Computed values

formula  case  theory  remark  r(Cl-Hf) at the TS, bond formed [Å]  r(Si-F) at the TS, bond formed [Å]  r(Si-Cl) at the TS, bond broken [Å]  r(F-Hf) at the TS, bond broken [Å]  ν_imag of the transition state (lower bound) [cm-1]
amorphous HfO2 with 6.7 F per nm²  ligand transfer F* + SiCl3(CH3) → Cl* + SiFCl2(CH3), which hands Cl to a top Hf atom (originally bonded to 5 F and 1 O), 1.19 nm² cell  r²SCAN+rVV10  one patch of a glass that a learned potential made; the surface is metastable, as it has a lower form  2.60  1.81  2.36  2.12  43